DFT results

formula	space group	case	functional	ionization energy [eV]
SnSi2Ge3	I-4m2	(100) surface, 6.1 Å film, hydrogen-capped	HSEsol	4.95
(001) B1 PbSe surface	-	9.4 Å thick film	DFT (r2SCAN)	4.63